formula	space group	system	method	remark	result
SrHSI	P63mc	-	HSE06+BSE	-	binding energy of the lowest direct exciton 0.690 eV; refractive index at 589 nm with excitons 2.097
Au2AgNiIn2	C2	+3% biaxial strain in the (010) plane, other dimensions held	DFT-PBEsol	-	lowest optical phonon at the zone centre (negative if imaginary) 33.67 cm⁻¹
AuPS2	Pm	+1% biaxial strain parallel to (100)	rev-vdW-DF2	-	energy relative to the unstrained cell 1.521 meV/atom; mean in-plane stress, positive in tension 1.095 GPa
Ba2CdO6W	I4/m	under 6 GPa pressure	r2SCAN+D3(BJ)-ATM	-	volume 13.9 Å³/atom
IrNbP	P-62m	-	DFT-PBEsol	-	density of states within about 0.2 eV of the Fermi level 0.688 states/eV per atom; shear modulus (Hill average) 105.7 GPa; Young's modulus (Hill average) 279.7 GPa; elastic constant C11 415.6 GPa; elastic constant C12 200.9 GPa; elastic constant C13 207.7 GPa
2H-S2Sn	P-3m1	under 3 GPa pressure	r2SCAN+D3(BJ)	-	change in volume -7.493 %
Sc6Ru2LiAg3	I4mm	-	r2SCAN+rVV10	-	formation energy -0.38 eV/atom
FeGe2	I4/mcm	ε_[001] = -2.4%, uniaxial	DFT-r2SCAN	-	volume 14.1 Å³/atom
Al9Ta2Ti	Fmmm	-	MACE-MPA-0 (machine-learned potential)	without LO-TO splitting	highest zone-center phonon 373 cm-1
Lu2C3N6	C2/m	-	DFT-PBEsol	-	lowest optical phonon at the zone centre (negative if imaginary) 83.90 cm⁻¹; mean electronic relative permittivity 4.792; mean lattice thermal conductivity at 300 K 9.395 W/(m K); mean lattice thermal conductivity at 300 K with a single isotope of each element 9.399 W/(m K); long-wavelength refractive index (mean over directions) 2.189
MoNbRu4	P-6m2	-	DFT-PBEsol	without LO-TO splitting	highest zone-center phonon 255 cm-1
Al2N3Sc	I-4m2	-	DFT (LDA)	-	electron effective mass 0.47 m_e
MnS4SnTl2	I-42m	-	DFT-r2SCAN	-	density 5.790 g/cm³; mean distance to the nearest neighbour 2.638 Å; lattice constant a 7.892 Å; lattice constant c 6.545 Å; mean distance from the S site to its 2 nearest neighbours 2.443 Å
V2Pd	P4/nmm	at 4 GPa	DFT-r2SCAN	-	volume 13.5 Å³/atom
CsNaO4Os	I-4	-0.5% biaxial strain parallel to (100)	DFT-r2SCAN	-	energy relative to the unstrained cell 0.116 meV/atom; mean in-plane stress, positive in tension -0.159 GPa
AuNiPdSn2	P3m1	-	DFT-r2SCAN	-	lattice constant a 4.390 Å; lattice constant c 5.494 Å; density 10.85 g/cm³; mean distance to the nearest neighbour 2.654 Å; shortest distance from Au to its first shell of neighbours 2.663 Å; longest distance from Au to its first shell of neighbours 3.262 Å
Se2Te2VW	P3m1	-	r2SCAN+rVV10	-	formation energy -0.47 eV/atom
Al3BCr8	P422	-	DFT-HSE06	-	density of states within about 0.4 eV of the Fermi level 0.536 states/eV per atom
S4Se2Ti2Zr	P3m1	+1% biaxial strain parallel to (0001)	r2SCAN+D3(BJ)	-	energy relative to the unstrained cell 1.953 meV/atom; mean in-plane stress, positive in tension 1.528 GPa
ordered Rb0.5Li2.5Bi	P3m1	-	DFT-r2SCAN	-	lowest optical phonon at the zone centre (negative if imaginary) 26.50 cm⁻¹
Cs2F5Zn	P4/mmm	-2% biaxial strain parallel to (001)	DFT-HSE06	without LO-TO splitting	highest zone-center phonon 480 cm-1
LiYPdSn	F-43m	-	DFT (LDA)	-	computed smallest direct gap 1.020 eV
BaAuPb3	I4mm	on the lattice of BaAuIn3	DFT (LDA)	-	density of states within about 0.2 eV of the Fermi level 0.418 states/eV per atom
CaIn2S4	Cccm	-	DFT (LDA)	doubtful: it includes the strain energy of another functional's geometry	formation energy -1.10 eV/atom
AlInScY	F-43m	-	OFR2	-	volume 22.4 Å³/atom
NiAs-type NbS	P63/mmc	-	HISS	without LO-TO splitting	highest zone-center phonon 399 cm-1
AuInSb	R-3m	-	DFT-HSE06	-	density of states within about 0.2 eV of the Fermi level 0.341 states/eV per atom
Y2Fe4Si3Ge	Amm2	-	DFT-PBEsol	-	density of states within about 0.4 eV of the Fermi level 0.949 states/eV per atom; shear modulus (Hill average) 83.42 GPa; Young's modulus (Hill average) 211.4 GPa; highest zone-centre vibration of the computed cell 432.3 cm⁻¹; energy of mixing from YFe2Ge2 and YFe2Si2 in the I4/mmm structure -1.082 meV/atom; Poisson's ratio (Hill average) 0.267
Li3PSe4	I-42m	-	LDA+U	-	lowest optical phonon at the zone centre (negative if imaginary) 43.24 cm⁻¹; mean electronic relative permittivity 5.582; long-wavelength refractive index (mean over directions) 2.363
delafossite CoO2Pd	-	ε_[1-100] = +0.75%, uniaxial	PBEsol+DMFT	-	largest lasting moment of a d shell in the paramagnet 0.089 μB; largest instantaneous moment of a d shell 1.032 μB; mass enhancement of the quasiparticles 1.237
HfPtZn	Cmcm	-	DFT-r2SCAN	-	lattice constant a 4.324 Å; lattice constant b 9.035 Å; lattice constant c 5.232 Å; density 14.26 g/cm³; mean distance to the nearest neighbour 2.691 Å
BrH3O	R3m	-	rVV10	doubtful: it relaxed to a cell whose proportions differ from the given one's by over 8%	formation energy -0.86 eV/atom